Calculated properties

the surface reaction SiBr3Cl(a) → SiBr2Cl(a) + Br(a) on the Si termination of HfSi(210) (unit cell axes b < c < a) was studied in r2SCAN+rVV10//rev-vdW-DF2 (remark: not checked against measurements), where its energy change of the surface reaction, each species adsorbed on its own equals -2.37 eV.
Within r2SCAN+rVV10//rev-vdW-DF2, the reaction SiHI2* → SiHI* + I* on Ru/Si-terminated CsCl-type RuSi(110) precovered with 14.4 Si per nm² (0.97 nm² cell) (remark: not checked against measurements; the surface itself rearranges) is found to have an energy change of the surface reaction, each species adsorbed on its own of -0.30 eV.
the reaction SiHCl3* → SiHCl2* + Cl* on Si-terminated Mo3Si(110) precovered with 3.7 PF3 per nm² (in-plane cell area 1.35 nm²) was studied in r2SCAN+rVV10//rev-vdW-DF2 (remark: not checked against measurements), where its energy change of the surface reaction, each species adsorbed on its own equals -0.44 eV.
Within rev-vdW-DF2, the dissociation of adsorbed N2O to adsorbed NO and N on Rh(111) with 1.9 preadsorbed acetylacetonate ligands per nm² (1.57 nm² cell, acac: acetylacetonate) (remark: not checked against measurements) is found to have an energy change of the surface reaction, each species adsorbed on its own of -1.95 eV.